DFT results

Crystal, Space group, System, Theory, Remark, Result
Ga-Zn-O in the amorphous phase (Ga:Zn at. ratio 1:1), -, "O atom (neighbours Ga at 1.83 Å (which has 4 O), Ga at 1.85 Å (4 O), Zn at 1.99 Å (4 O); 2.5 Å from the defect) at interstitial H (charge -1; as H on metal; nearest metals Zn at 1.6 Å, Zn at 1.9 Å, Ga at 2.2 Å, Ga at 3.0 Å and Ga at 3.1 Å)", r2SCAN, "not checked against measurements; a learned potential made the glass; usually not the lowest form at this charge; without the cell's charged background, about 0.2 eV higher per unit of positive charge; with the core hole its sign may differ", "initial-state ΔBE(O 1s) vs. the O mean in the defect-free film -0.20 eV; O 1s binding energy shift in the initial-state approximation, relative to the same atom without the defect -1.02 eV"
"Sc-substituted β-Ga₂O₃ (C2/m, Sc on Ga sites, Sc/(Sc+Ga) = 8.33 at.%, 3.2×10²¹ cm⁻³)", -, "periodic array of neutral dopants, site beside 6 O, at the undoped r2SCAN lattice, no spin-orbit coupling", LAK on r²SCAN geometries, not checked against measurements, cell volume times rms matrix element of the dopant potential between conduction states separated by 0.87 Å⁻¹ and lying 1.74 eV from the band edge 24 eV Å³
wurtzite GaN with Ca on 25% of the cation sites and Ta on 12.5% of the cation sites, -, "stress-free, one quasi-random Ga30Ca12Ta6N48 cell, lowest unconstrained path found for polarization reversal in 48 formula units", HSE06 on r²SCAN+rVV10 geometries, -, computed VBM–CBM gap (at the transition state) 2.28 eV
cadmium telluride, F4̄3m, "Cl interstitial at the Cd-core 30° Shockley partial dislocation, Burgers vector 1/6⟨112⟩, line along ⟨110⟩, glide plane (111), core structure: glide set, unreconstructed, one defect per 18.5 Å of line", HSE06 on r²SCAN geometries, "the same calculation in r2SCAN missed its lab check in Si; includes the potential of a charged line, which depends on the cell", binding energy to the dislocation in charge state -1 (positive = attractive) 1.47 eV
"crystalline SiO₂ in the α-cristobalite form, (101) face, with 4.9 F atoms/nm²", -, "ligand transfer F* + HI → I* + HF, which hands I to a top Si atom (originally bonded to 3 O and 1 F), 1.63 nm² cell", ωB97M-V//r²SCAN+rVV10 with a CCSD(T) cluster correction, r2SCAN+rVV10 missed its lab check on barriers, "intrinsic barrier from the adsorbed state 2.27 eV; transition-state energy relative to the separated reactants 2.03 eV; reverse activation barrier relative to the adsorbed products 1.45 eV; maximum energy climb along the path through desorption, from any state to a later one 2.27 eV"
In-Zn-O in the amorphous phase (In:Zn at. ratio 1:1), -, "Zn atom (bonded to 4 O; 2.89 Å from the defect) at interstitial H (charge -1; as H on metal; nearest metals Zn at 1.7 Å, Zn at 1.8 Å, In at 2.8 Å, Zn at 2.9 Å and Zn at 3.1 Å)", HSE06 on r²SCAN geometries, such values missed their lab check; a learned potential made the glass; usually not the lowest form at this charge, C_Q (e²qQ/h) of ⁶⁷Zn 15.7 MHz
"AlN with dual cation substitution by Zn (25%) and Hf (25%) in the layered-hexagonal (h-BN-type) phase, layers held planar", -, "stress-free, one quasi-random Al24Zn12Hf12N48 cell", HSE06 on r²SCAN+rVV10 geometries, not checked against measurements, energy relative to the wurtzite phase 112.9 meV per formula unit
"hydroxylated monoclinic HfO2(-111), with 2.3 terminal OH and 2.3 bridging OH per nm²", -, "Si atom (bonded to N and 3 C; one of 2 alike) of intact adsorbed SiMe3(NHSiMe3), coverage 0.76 per nm²", PBEsol ΔSCF on r²SCAN+rVV10 geometries, not checked against measurements, core-level Si 2p3/2 binding-energy shift (relative to Si bonded to N and 3 C in gaseous SiMe3(NHSiMe3)) -0.09 eV
reaction Ta((CH3)3CN)(N(CH3)2)(NH)* → Ta((CH3)3CN)(NH)* + N(CH3)2* on N-terminated ε-TaN(10-11), -, -, r²SCAN+rVV10//rev-vdW-DF2, this method puts whole depositions too far uphill, reaction energy with each species adsorbed separately 0.34 eV
a free-standing (101) film of 2 cation layers cut from tetragonal (P42/nmc) ZrO2, -, "indexed on a 3.6 × 3.6 × 5.2 Å cell, in-plane lattice relaxed, with areas as cut, bare", HSE06 on r²SCAN+rVV10 geometries, not checked against measurements, parent-crystal ΔE vs. bulk monoclinic (P21/c) 95.3 meV per cation
underdense amorphous InGaZnO₄ of density 5.53 g/cm³, -, "Ga atom (bonded to 5 O; 3.71 Å from the defect) at an O vacancy (charge +2; the missing O was bonded to 1 Ga and 3 Zn; nearest metals Ga at 2.3 Å, Zn at 2.6 Å, Zn at 3.1 Å, Zn at 3.5 Å and Ga at 3.6 Å)", LAK on r²SCAN geometries, such values missed their lab check; a learned potential made the glass, gallium-71 quadrupolar coupling C_Q -11.2 MHz
wurtzite gallium nitride, P6₃mc, "Si_Ga–V_Ga, charge +1, spin 3/2, about C1 symmetry, nucleus: Si with 4 N at 1.71 to 1.81 Å, part of the defect, 5.15 Å from the atom with the most spin", DD-PBE0 on HSE06 geometries, a state with opposed spins is lower; the ground state is unsure, local spin population from Voronoi analysis 0.000 electrons
the reaction CH2C(O)CHCO* → CH2C(CH)O* + CO* on Ni(111), -, -, harmonic transition-state theory on RPBE//rev-vdW-DF2, -, "log10 of the forward rate coefficient in s⁻¹ at 200 °C 8.3; log10 of the forward rate coefficient in s⁻¹ at 300 °C 9.2; log10 of the forward rate coefficient in s⁻¹ at 400 °C 9.9; 300 °C reverse rate constant per site at unit coverages, log10(k/s⁻¹) 3.1"
non-crystalline In–Ga–Zn oxide with [In]:[Ga]:[Zn] = 4:2:3, -, "O atom (bonded to 3 In and 1 Zn; 3.51 Å from the defect) at an O vacancy (charge +2; the missing O was bonded to 3 In and 1 Ga; nearest metals In at 2.0 Å, In at 2.4 Å, In at 2.7 Å, Ga at 2.9 Å and In at 3.2 Å)", HSE06 on r²SCAN geometries, such values missed their lab check; a learned potential made the glass, ¹⁷O C_Q -1.46 MHz
reaction [Al(H₂O)₆]³⁺ + C₄H₅NO₄²⁻ ⇌ [Al(C₄H₅NO₄)(H₂O)₃]⁺ + 3 H₂O in aqueous solution, -, "ligand, in any protonation state: iminodiacetate", PBE0-D3(BJ)/SMD//B3LYP-D4 with 12 explicit outer waters, the same calculation in ωB97M-V/SMD missed its lab check; the method's mean absolute error on like measurements is 2.2 log units; a structure keeps a stray imaginary mode, log K for binding at 25 °C 15.0
reaction NbCp(CO)4(g) + 16/3 SiH2Cl2(g) → NbSi2(s) + 10/3 SiHCl3(g) + 5/3 CH3CCH(g) + 4 CO(g) + 5/2 H2(g) + 2/3 HCl(g), -, -, RPBE//rev-vdW-DF2, "this method missed its lab check, putting depositions too far uphill", reaction energy without zero-point or thermal corrections 4.10 eV; reaction free energy at 200 °C with each gas at 1 bar 0.07 eV; reaction free energy at 300 °C with each gas at 1 bar -0.70 eV; reaction free energy at 400 °C with each gas at 1 bar -1.46 eV
titanium aluminide, P4/mmm, "freestanding 0.69-nm-thick (111)-oriented thin film, indices of the four-atom cell, 3 atomic layers", PBEsol on rescaled r²SCAN geometries, this method missed its lab check on elements' work functions, work function 4.35 eV
elementary step CH₃CH₂C(C)O* + O* → CH₃CHC(C)O* + OH* on Mo(321), -, -, harmonic transition-state theory on r²SCAN+rVV10//rev-vdW-DF2, the same calculation in rev-vdW-DF2 missed its lab check on barriers, "log10 of the forward rate constant in s⁻¹ at 200 °C, per site at unit coverages -0.1; log10 of the forward rate constant in s⁻¹ at 300 °C, per site at unit coverages 2.1; log10 of the forward rate constant in s⁻¹ at 400 °C, per site at unit coverages 3.8; 300 °C reverse rate constant per site at unit coverages, log10(k/s⁻¹) 6.7"
Ga-Zn-O in the amorphous phase (Ga:Zn at. ratio 1:5), -, "Zn atom (neighbours O at 1.92, 1.96, 1.97 and 2.06 Å; nearest metal Zn at 2.77 Å; 4.67 Å from the defect) at an O vacancy (charge +1; the missing O was bonded to 4 Zn; nearest metals Zn at 1.8 Å, Zn at 2.0 Å, Zn at 2.2 Å, Zn at 2.7 Å and Zn at 3.6 Å)", LAK on r²SCAN geometries, a learned potential made the glass; this form is never the stable one in HSE06, s-orbital spin population in the atom's PAW sphere 0.002 electrons; p-projected spin density integrated over the atomic PAW sphere 0.002 electrons; atomic d spin population ρd within the PAW radius 0.001 electrons
pristine Co(0001), -, "C atom (in C7H10Pt; bonded to H, 2 C and Pt) of reacted Pt(MeCp)Me3 (split into C7H10Pt (on Co) and 2 × CH3 (on Co)), coverage 1.19 per nm²", r²SCAN ΔSCF on r²SCAN+rVV10 geometries, "its lab check passed, but had no case like this; other products may be lower", "binding energy of the C 1s photoemission line (zero at the Fermi level, calibrated using one measured line) 284.17 eV"
rutile TiO₂–ZrO₂ with (100) superlattice ordering, -, "3 and 3 cation planes in turn, stress-free, space group P2, the ideal rutile cell's axes", r²SCAN+rVV10, not checked against measurements, a 4.724 Å; lattice constant b 4.697 Å; lattice constant c 3.152 Å; volume per f.u. 34.97 Å^3; max. cell-angle deviation from 90° 0.5 °
elementary step CH₃NC(CH₂)NCH₃* + O* → CH₃NC(CH₂)NCH₂* + OH* on Ru(101̄1), -, -, r²SCAN+rVV10//rev-vdW-DF2, not checked against measurements, reaction energy with each species adsorbed separately 0.34 eV
gas-phase reaction ZrH4 → ZrH3 + H, -, -, a collision-limit estimate on r²SCAN-D4//PBE0-D3(BJ), not checked against measurements, upper bound on log10(k∞/s⁻¹) at 200 °C -15.3; upper bound on log10(k∞/s⁻¹) at 300 °C -9.7; upper bound on log10(k∞/s⁻¹) at 400 °C -5.7
bare C54-phase TiSi₂(001), -, "N atom (in C8H24N4Ta; bonded to 2 C and Ta, and to Ti of the surface; one of 2 alike) of reacted Ta(NMe2)5 (split into C8H24N4Ta (on Si and Ti) and C2H6N (on Ti)), coverage 0.64 per nm²", r²SCAN ΔSCF on r²SCAN+rVV10 geometries, "not checked against measurements; the thin slab distorts; the surface is metastable, as it has a lower form; other products may be lower", "N 1s binding energy shift relative to the average over inequivalent N atoms bonded to 2 C and Ta in gas-phase Ta(NMe2)5, with the work function of the adsorbate-free surface added -0.84 eV; initial-state part of the N 1s shift (relative to N bonded to 2 C and Ta in gaseous Ta(NMe2)5, the mean over its unlike such atoms, after adding the adsorbate-free surface's work function) 1.07 eV; final-state (screening) part of the N 1s shift (relative to N bonded to 2 C and Ta in gaseous Ta(NMe2)5, the mean over its unlike such atoms, after adding the adsorbate-free surface's work function) -1.91 eV"